First-principles data

When an isolated sheet of rhombohedral InYSe3 (R3m) (1L) is calculated with HSE06+D3(BJ), the theoretical band gap is 1.17 eV. When monoclinic Ta2Te3 (P21/m) is calculated with DFT-PBEsol, the mean distance to the nearest neighbour is 2.756 Å, the lattice constant b is 3.534 Å and the mean distance from Te to its 3 nearest neighbours is 2.789 Å. We ran DFT (LDA) on an isolated sheet of monoclinic ordered ZrS1.75Se0.25 (Cm) (3-layer stack) and found that its hole mass (harmonic mean over directions) is 0.233 m_e. We ran DFT-PBEsol on a thin (110)-oriented layer of CuSr2 (approximately 8 Å thick, with Mg on the outermost Cu sites) and found that its density of states within about 0.2 eV of the Fermi level is 1.223 states/eV per atom. When Cu(Pt) in cubic caesium hexafluoroplatinate(IV) (Cs2PtF6) (Fm-3m) (1 in every 4 substituted) is calculated with DFT-PBEsol (remark: doubtful: the moment doesn't fit the electron count, so bands are partly filled on this k-mesh), the net spin moment of the cell is 1.489 μB and the largest spin moment on one atom is 0.774 μB. We ran DFT-r2SCAN on tetragonal Cu4Rh2La (I4/mmm) and found that its density of states within about 0.4 eV of the Fermi level is 0.728 states/eV per atom. We ran MACE-MPA-0+D3(BJ) (machine-learned potential) on hexagonal Al3As2Sb(10-10) (P63mc) (d_slab = 3.6 Å) and found that its surface energy is 0.71 J/m2. When Mn(Pd)^0 (10-fold site) in tetragonal BiPd5Mn (P4/mmm) (28-atom supercell) is calculated with OFR2, the density of states within about 0.4 eV of the Fermi level is 0.416 states/eV per atom, the spin polarisation near the Fermi level is 7.86 %, the net spin moment of the cell is 22.86 μB and the largest spin moment on one atom is 4.032 μB.